Computed values

crystal	system	functional	remark	effective coordination number (ECN) in cation layer 1 from the surface, top and bottom averaged	effective coordination number (ECN) in cation layer 2 from the surface, top and bottom averaged	effective coordination number (ECN) in cation layer 3 from the surface, top and bottom averaged
freestanding HfO2 membrane with (111) faces and 5 cation layers, derived from the monoclinic P21/c polymorph	H2O uptake: 2 per 49 Å² per face	r²SCAN+rVV10	not checked against measurements	6.3	6.6	6.8
a free-standing (010) film of 6 cation layers cut from antipolar orthorhombic (Pbca) ZrO2	indexed on a 10.1 × 5.3 × 5.1 Å cell, with 2 × (O replaced by 2 F) on each face per 51 Å² cell	r²SCAN+rVV10	not checked against measurements	6.0	6.8	6.8